compound  system  theory  remark  result
cubic indium sesquioxide  substitutional titanium on the indium site neighboring substitutional gallium on the indium site, charge +1, on the In site with 6 O at 2.13 to 2.23 Å, atom: O with 1 Ti at 1.86 Å and 2 In at 2.21 to 2.26 Å, 1.9 Å from the defect  r2SCAN ΔSCF  such values missed their lab check  ΔEB(O 1s) relative to the perfect crystal 0.12 eV; initial-state component of the oxygen 1s XPS chemical shift, referenced to the defect-free host 0.28 eV; final-state contribution to the O 1s core-level shift relative to the perfect crystal -0.16 eV
amorphous In-Zn oxide (In:Zn = 2:1)  O atom (neighbours Zn at 1.93 Å (which has 4 O), Zn at 2.07 Å (3 O), In at 2.16 Å (6 O), In at 2.41 Å (6 O); 3.54 Å from the defect) at an O vacancy (charge 0; the missing O was bonded to 1 In and 2 Zn; nearest metals Zn at 1.7 Å, In at 1.8 Å, Zn at 2.4 Å, In at 3.5 Å and In at 3.5 Å)  LAK ΔSCF on r2SCAN geometries  not checked against measurements; a learned potential made the glass; includes a lasting rearrangement of the glass  O 1s core-level binding energy shift relative to the O average in the defect-free film -0.05 eV
(001)-oriented monoclinic HfO2 on amorphous SiO2  O atom (bonded to 1 O at 1.44 Å and 2 Hf at 2.05 to 2.65 Å; 3.1 Å from the defect's centre; 0.3 Å into the monoclinic HfO2 from the interface) at Y on Hf's site (charge +1; 1.0 Å into the monoclinic HfO2 from the interface) in a stack  HSE06 ΔSCF  atoms' shifts narrowly missed their lab check; one small model of the interface  O 1s XPS peak shift on the binding-energy scale, measured from the mean position inside the defect-free monoclinic-phase HfO2 2.77 eV
Al2O3/GaN(0001) interface  O atom (bonded to 3 Al at 1.81 to 1.88 Å; 5.4 Å from the defect's centre; 3.2 Å into the amorphous Al2O3 from the interface at the Ga face (0001) of GaN) at an O vacancy (charge 0; 1.1 Å into the amorphous Al2O3 from the interface at the Ga face (0001) of GaN) in a stack  r2SCAN ΔSCF on HSE06 geometries  atoms' shifts narrowly missed their lab check; one small model of the interface; the glass has partly ordered; not converged with the cell's size  O 1s core-level shift (CLS) referenced to the same atom in the defect-free cell -0.13 eV
amorphous 2:1:3 indium-gallium-zinc oxide  O atom (of a hydroxyl; neighbours Zn at 2.12 Å (which has 4 O), In at 2.24 Å (6 O), In at 2.26 Å (5 O); H at 1.006 Å; 1.01 Å from the defect) at interstitial H (charge -1; as a hydroxyl; nearest metals Zn at 2.6 Å, Zn at 2.6 Å, In at 2.6 Å, In at 2.8 Å and In at 2.8 Å)  LAK ΔSCF on r2SCAN geometries  a learned potential made the glass; it may ionize in a larger cell; metals trap two of the electrons, and in HSE06 such forms are almost never as stable as charge +1; includes a lasting rearrangement of the glass; without the cell's charged background, about 0.2 eV higher per unit of positive charge  O 1s core-level binding energy shift relative to the O average in the defect-free film 0.74 eV
hydroxyl-terminated hexagonal La2O3(0001) with a surface OH density of 10.0 nm⁻²  surface O atom (bonded to 3 La, and to Al of the adsorbate; 0.3 Å below the adsorbate-free surface's top heavy atom) beside the adsorbed product of the step O-H* + AlCl3 → O-AlCl2* + HCl, coverage 0.83 per nm²  PBEsol ΔSCF on r2SCAN+rVV10 geometries  its lab check passed, but had no case like this; one of several forms of this termination; the surface is metastable, as it has a lower form; the substrate's O line converged slowly; the product may have lower forms; a little less sure, as it converged slowly  ΔEB(O 1s) relative to the substrate line 0.71 eV
hydroxylated monoclinic HfO2(-111) slab carrying 2.3 terminal OH groups, 2.3 bridging OH groups and 2.3 H2O molecules per square nanometer of surface  O atom (bonded to O and 2 Hf of the surface) of adsorbed atomic O, coverage 0.76 per nm²  r2SCAN ΔSCF on r2SCAN+rVV10 geometries  not checked against measurements; less sure, as electrons probably drifted into a level that the hole pulls down  EB(O 1s) − EB(O 1s of O bonded to 2 H in gas-phase H2O) -2.86 eV; electronic relaxation part of the oxygen 1s XPS shift, referenced to O attached to 2 H in H2O vapour -4.07 eV
amorphous Ga-Zn oxide (Ga:Zn = 1:1)  O atom (neighbours Ga at 1.81 Å (which has 4 O), Zn at 1.93 Å (4 O), Zn at 1.98 Å (5 O); 3.11 Å from the defect) at an O vacancy holding one H (charge -1; as H on metal; the missing O was bonded to 2 Ga and 1 Zn; nearest metals Zn at 1.7 Å, Ga at 1.9 Å, Zn at 2.5 Å, Zn at 3.0 Å and Ga at 3.1 Å)  HSE06 ΔSCF on r2SCAN geometries  not checked against measurements; a learned potential made the glass; metals trap two of the electrons; includes a lasting rearrangement of the glass; without the cell's charged background, about 0.2 eV higher per unit of positive charge  O 1s core-level binding energy shift relative to the O average in the defect-free film -0.67 eV
amorphous 1:2:1 indium-gallium-zinc oxide  O atom (of a hydroxyl; neighbours Ga at 1.90 Å (which has 4 O), Ga at 1.95 Å (5 O); H at 0.967 Å; 0.97 Å from the defect) at interstitial H (charge +1; as a hydroxyl; nearest metals Ga at 2.4 Å, Ga at 2.5 Å, Zn at 2.9 Å, In at 3.1 Å and Ga at 3.2 Å)  LAK ΔSCF on r2SCAN geometries  a learned potential made the glass; without the cell's charged background, about 0.2 eV higher per unit of positive charge  O 1s core-level binding energy shift relative to the O average in the defect-free film 2.33 eV